First-principles data

compound  symmetry  case  theory  remark  result
dissociative electron attachment to gas-phase SiHF2Br yielding H⁻ and SiF2Br  -  -  CCSD(T)//ωB97X-D3(BJ)  not checked against measurements  thermochemical onset at 0 K 3.38 eV
Si:B (Fd-3m, [B] = 9.2×10²⁰ cm⁻³, 1.85% of Si sites)  -  neutral dopants in a periodic supercell, undoped r2SCAN lattice parameters, without SOC  r2SCAN  the same calculation in HSE06 missed its lab check  theoretical energy gap change of the dopant-free host with an equal number of holes in a homogeneous neutralizing background 0.019 eV; optical effective mass of the undoped host with the same number of holes in a jellium background 0.373 m_0; unscreened plasma energy of the undoped host at the same hole concentration with a jellium background 1.84 eV
gas-phase dissociative ionization e⁻ + Ru(cod)(CO)3 → Ru(cod)(CO)2 + CO⁺ + 2 e⁻  -  cod: 1,5-cyclooctadiene  B2GP-PLYP-D3(BJ)//ωB97X-D3(BJ)  not checked against measurements  thermochemical onset at 0 K 15.51 eV
elementary step SiOH* + * → OH* + Si* on Ru(10-11)  -  -  r²SCAN+rVV10//rev-vdW-DF2  not checked against measurements  reaction energy for separately adsorbed reactants and products 0.35 eV
bare Pt(111) slab  -  one impact of a neutral 4 eV Xe atom, θ_i = 45° from the normal, impact parameters b_1 = 1.31 Å and b_2 = 1.61 Å (both top-layer Pt), T_s = 0 K, depth = 0 at the topmost host atom, negative above  r²SCAN molecular dynamics  one trajectory, not a mean  projectile depth at 161 fs -1.98 Å; projectile depth at 173 fs -1.99 Å; projectile depth at 245 fs -2.62 Å; projectile depth at 305 fs -3.34 Å; projectile depth at 335 fs -3.70 Å; projectile depth at 407 fs -4.54 Å
amorphous In-Ga-Zn oxide (In:Ga:Zn = 2:2:1)  -  O atom (bonded to 2 In, 1 Ga and 1 Zn; 2.36 Å from the defect) at interstitial H (charge +1; as a hydroxyl; nearest metals Zn at 2.3 Å, In at 2.5 Å, Zn at 2.6 Å, In at 2.6 Å and In at 2.8 Å)  HSE06 on r²SCAN geometries  such values missed their lab check; a learned potential made the glass  ¹⁷O quadrupolar coupling constant C_Q 1.46 MHz
reaction Ir(C2H4)2Cp(g) + 3/2 Al(CH3)2Cl(g) → IrAl(s) + 1/2 AlCl3(g) + CpH(g) + 2 C2H4(g) + 3/2 C2H2(g) + 5/2 H2(g)  -  -  optB88-vdW//rev-vdW-DF2  this method missed its lab check, putting depositions too far uphill  E_elec(products) − E_elec(reactants) 3.06 eV; ΔG at 200 °C with each gas at 1 bar -0.54 eV; ΔG at 300 °C with each gas at 1 bar -1.16 eV; ΔG at 400 °C with each gas at 1 bar -1.78 eV
the aqueous cleavage of the Ge-O bond of GeCl2(OH)-OGeH3 (a cluster model of GeO2) by F⁻  -  3 further explicit waters, etchant at 1 mol/L, associative path  r²SCAN-D4/SMD//B3LYP-D4  this method missed its lab check  relative Gibbs energy of intermediate 3 (adduct, 25 °C, separated reactants = 0) -5.1 kJ mol⁻¹; TS4 Gibbs energy ΔG referenced to the separate reactants at 25 °C (Ge–O bond rupture) 8.7 kJ mol⁻¹; ΔG of the product complex vs. separated reactants (25 °C) -10.7 kJ mol⁻¹
amorphous In-Ga-Zn-O (In:Ga:Zn = 4:1:1)  -  H atom (of a hydroxyl; nearest O at 1.025 and 1.49 Å; its O has Zn at 1.99 Å (which has 5 O), Ga at 2.07 Å (5 O), In at 2.24 Å (6 O)) at interstitial H (charge +1; as a hydroxyl; nearest metals Zn at 2.3 Å, In at 2.6 Å, Ga at 2.7 Å, In at 2.7 Å and In at 2.9 Å)  HSE06 on r²SCAN geometries  such values missed their lab check, which had only other elements; a learned potential made the glass; includes a lasting rearrangement of the glass  ²H C_Q 0.138 MHz; quadrupolar asymmetry 0.06
amorphous Al2O3 with 7.2 OH per nm²  -  reaction O-H* + Ru(EtCp)2 → O-Ru(EtCp)* + EtCpH (Ru(EtCp)2 = bis(ethylcyclopentadienyl)ruthenium) at a full inhibitor layer of ethanol (bound by EtOH + OH* → C2H5O* + H2O; 5.4 per nm²), less one molecule per cell,, 1.11 nm² cell, gas at 10 Pa  transition-state theory on optB88-vdW//r²SCAN+rVV10  not checked against measurements; no saddle was found; one patch of a glass that a learned potential made; the products lie above the transition state; the slab has a lower form; with estimated vibrations  log10 of the reaction probability per surface collision at 250 °C -19.7
amorphous In-Ga-Zn-O (In:Ga:Zn = 2:1:1)  -  O atom (bonded to 2 In and 2 Ga; 2.69 Å from the defect) at an O vacancy holding two H (charge 0; as two H on metals; the missing O was bonded to 2 Ga and 1 Zn; nearest metals Ga at 1.9 Å, Zn at 1.9 Å, Ga at 2.2 Å, Ga at 2.8 Å and In at 3.6 Å)  r2SCAN  such values missed their lab check; a learned potential made the glass; includes a lasting rearrangement of the glass; the sign means little, as η is near 1  ¹⁷O quadrupolar coupling constant C_Q 1.45 MHz; quadrupolar asymmetry 0.95
N_O in amorphous In-Ga-Zn-O (In:Ga:Zn = 1:4:1)  -  at the position of a host O atom formerly bound to Ga (1.83 Å), Ga (1.87 Å) and Ga (1.97 Å)  HISS  a learned potential made the glass; not checked against measurements, and a related check on crystals missed; a single hole may be bound too weakly; one site in one model  E_CBM - E(+1/0) 1.73 eV; E_CBM - E(0/-1) 1.77 eV; E(+1/0) - E_VBM 2.21 eV; E(0/-1) - E_VBM 2.17 eV
polar Pca2₁ Hf0.5Zr0.5O2 containing Gd on 6.25% of cation sites together with compensating O-site vacancies on 1.56% of O sites  -  coherent with the (001) plane of the polar phase at +1% biaxial strain, in its own most stable orientation, one SQS supercell (Hf15Zr15Gd2O63)  LDA  not checked against measurements  relative energy with respect to the ferroelectric Pca2_1 film -5.0 meV per formula unit
lone palladium atom on a free-standing one-layer h-BN membrane with a 21.8° pentagon/heptagon tilt grain boundary of the B-B bonded type  -  at the energy maximum along the penetration reaction coordinate  r²SCAN+rVV10  -  atom height above the monolayer mid-plane -0.20 Å; Bader effective charge of Pd, positive for electron loss -0.26 e; μ_Pd (Hirshfeld) 0.00 μB; net spin moment 0 μB; minimum Pd–N distance 1.95 Å; minimum Pd–B distance 1.96 Å
NO adsorbed on Al/Ni-terminated NiAl(110)  -  -  r²SCAN+rVV10//rev-vdW-DF2  the same calculation in rev-vdW-DF2 missed its lab check on binding energies  harmonic-oscillator adsorption free energy at 10 Pa, 200 °C -0.92 eV; harmonic-oscillator adsorption free energy at 10 Pa, 300 °C -0.67 eV; harmonic-oscillator adsorption free energy at 10 Pa, 400 °C -0.42 eV
(0001) surface of AlN with three quarters of the outermost aluminum atoms bonded to NH2 and the remainder to NH3  -  band of the Al-N stretch of NH2 bonded to Al (mixed with the motion of the slab's own bonds; the higher in wavenumber of 2 such; one mode per cell), 1.0 nm² supercell  r²SCAN+rVV10  not checked against measurements; the slab has an unscreened polarization field; less sure, as it couples to atoms that were held  infrared intensity I_⊥ (per cell, field perpendicular to the surface plane) 260 km/mol
Σ41 (540)[001] symmetric tilt grain boundary in fcc Ag  -  -  r2SCAN  not checked against measurements; a lower structure may exist; may depend on the cell's size  Griffith work of fracture to the crystal's plain, relaxed surfaces 1.84 J/m^2
bilayer of H-WSTe (S-W-Te from the bottom) on WSe2 in AbA AbA stacking  -  bottom-up stacking notation, uppercase anions, strained into a commensurate 1×1 cell  rev-vdW-DF2  not checked against measurements; sensitive to the choice of valence shells  total energy relative to the AbA BcB configuration 83.77 meV per unit cell; interlayer spacing d (between the facing atomic planes) 3.694 Å
CoSi2  -  A step (close-packed, with a square microfacet) on the (111) surface, fluorite structure, unreconstructed, terrace ending in a whole Si-Co-Si layer, one layer high, from the vicinal (223) surface with terraces 15.2 Å wide, third lowest-energy edge termination in PBEsol at midway chemical potentials, whose least coordinated atom is Co with 4 neighbours, with 1 fewer Si atom per period than the crystal and its terraces would have  LDA on rescaled PBEsol geometries  such dipoles came out smaller than the few measured ones  step dipole moment per repeat unit (positive when it reduces the work function) 0.528 D
the gas-phase dissociative electron attachment e⁻ + SnEtCl → SnEt + Cl⁻  -  -  r²SCAN-D4//ωB97X-D3(BJ)  not checked against measurements  thermochemical onset at 0 K 0.45 eV
orthorhombic Pd4SrB  #62  structure optimized with r2SCAN, axes chosen so that c > a > b  LAK + Boltzmann transport with a constant relaxation time  the same calculation in r2SCAN missed its lab check on Hall coefficients for a constant mean free path; the mean Hall coefficient's sign depends on the scattering that is assumed; so anisotropic that a polycrystal's value can lie far from the mean  ordinary R_H (B ∥ a, B → 0, 295 K) 3.76 ×10⁻¹⁰ m³/C; initial slope dρ_H/dB of the ordinary Hall resistivity for B ∥ b at 295 K (negative if electron-like) -5.84 ×10⁻¹⁰ m³/C; 295 K low-field ordinary Hall coefficient (B along c, electrons negative, holes positive) -9.39 ×10⁻¹⁰ m³/C; orientation-averaged normal Hall coefficient at 295 K (low field, negative for n-type conduction) -3.82 ×10⁻¹⁰ m³/C
SiMe3(OMe) adsorbed on amorphous Si3N4 with 4.3 NH2 and 4.3 NH per nm²  -  non-dissociative adsorption, θ = 0.86 nm⁻²  r²SCAN+rVV10  one small patch, and a learned potential made the glass; the surface is metastable, as it has a lower form  Bader net charge on the adsorbed molecule or its fragments -0.01 e; vacuum-level change caused by the adsorbate -0.11 eV
gas-phase dissociative ionization e⁻ + Ta(NtBu)(NEtMe)3 → Ta(NtBu)(NEtMe)2 + NEtMe⁺ (rearranged) + 2 e⁻  -  -  B2GP-PLYP-D3(BJ)//ωB97X-D3(BJ)  not checked against measurements  thermochemical onset at 0 K 9.32 eV
ZB Al0.67Sc0.33N containing 2.08% boron (cation basis)  -  fully relaxed, single Al31Sc16BN48 SQS  PBEsol  not checked against measurements  energy referenced to the wurtzite polymorph 103.2 meV per formula unit